Computed values

C16H14Cl2CuN4S2 (P21/c) | r²SCAN+rVV10 | m_e* (DOS): 12 m₀ | effective density of states in the conduction band at room temperature: 1.1e+21 cm^-3 | ΔE to next CB (same spin): 0.00 eV | energy separation to the opposite-spin conduction band minimum: 1.31 eV | effective mass of a hole (m*_h): 16 m₀ | hole DOS effective mass: 4.8 m₀
C6H3Cl2OTl (No. 14) | r²SCAN+rVV10 | C11: 17.6 GPa | C12: 8.9 GPa | C13: 10.2 GPa | C22: 31.7 GPa | C23: 13.5 GPa | C33: 16.4 GPa
ZrAu2Zn (No. 225), 197Au Mössbauer parameters | r²SCAN | quadrupole splitting ΔE_Q of Au: 0.00 mm/s
Ca2CrTiO6 (No. 14) | r²SCAN+U | effective mass of electrons: 13.00 m₀
Mg7Ni2Cu2 (C2/m) | r²SCAN | width of the hyperbolic region: 0.00 eV | average imaginary part of the interband relative permittivity (800–2500 nm): 43
Ni2Zn3Si (No. 227) | r²SCAN | principal component of the electric field gradient at the nickel site: -4.00 ×10²¹ V/m² | nickel electric field gradient (EFG) asymmetry parameter: 0.00 | modulus of the nickel nuclear quadrupole coupling e²Qq/h: 15.7 MHz | highest nuclear quadrupole resonance frequency of nickel: 7.83 MHz | principal component of the electric field gradient at the zinc site: -5.64 ×10²¹ V/m² | zinc electric field gradient (EFG) asymmetry parameter: 0.36
LaAu2Ga2 (No. 139) | r²SCAN | C11: 155 GPa | C12: 55.1 GPa | C13: 90.3 GPa | C33: 119 GPa | C44: 40.4 GPa | C66: 17.4 GPa
VB (I41/amd) | r²SCAN | real part of the dielectric constant at a wavelength of 633 nm: 4.8 | imaginary relative permittivity (2nk) at 633 nm: 23